{"formula": "Ba4PBiO", "sg": "I4mm, No. 107", "xc": "r²SCAN", "ΔHf [eV atom⁻¹]": -1.71}
{"formula": "Zr3Pd4Sb4", "sg": "I-42m, No. 121", "xc": "r²SCAN", "ΔHf [eV atom⁻¹]": -0.84}
{"formula": "LuScSi", "sg": "I4/mmm, No. 139", "xc": "MACE-MPA-0 (machine-learned potential)", "ΔHf [eV atom⁻¹]": -0.63}
{"formula": "UCuBi2", "sg": "P4/nmm, No. 129", "xc": "HSE06", "remark": "not the ground state; doubtful: it includes the strain energy of another functional's geometry", "ΔHf [eV atom⁻¹]": -0.32}
{"formula": "PbGe3", "sg": "P-4m2", "xc": "r²SCAN", "ΔHf [eV atom⁻¹]": 0.17}
{"formula": "In3GaAs2Sb2", "sg": "Amm2", "xc": "revTPSS", "remark": "doubtful: it includes the strain energy of another functional's geometry", "ΔHf [eV atom⁻¹]": -0.09}
{"formula": "Bi4Se3", "sg": "C2/m", "xc": "optB86b-vdW", "remark": "doubtful: it includes the strain energy of another functional's geometry", "ΔHf [eV atom⁻¹]": -0.26}
{"formula": "CaNi3CuB", "sg": "P6/mmm, No. 191", "xc": "PBEsol", "ΔHf [eV atom⁻¹]": -0.35}